Simulation summary

- gaseous Pd(acac), name: (acetylacetonato)palladium: ωB97X-D3(BJ) Pd-O distance (center to ligand) 2.066 Å, O-Pd-O angle 97 degrees
- gaseous PdOF⁺, triplet, cation of: fluorooxopalladium: ωB97X-D3(BJ) Pd-O distance 1.768 Å, Pd-F distance 1.804 Å, F-Pd-O angle 180 degrees
- gaseous Pd(OAc)⁺, singlet, cation of: (acetato)palladium: ωB97X-D3(BJ) Pd-O distance (center to ligand) 1.962 Å, O-Pd-O angle 66 degrees
- gaseous PdOCl⁺, triplet, cation of: chlorooxopalladium: ωB97X-D3(BJ) Pd-O distance 1.777 Å, Pd-Cl distance 2.331 Å, Cl-Pd-O angle 180 degrees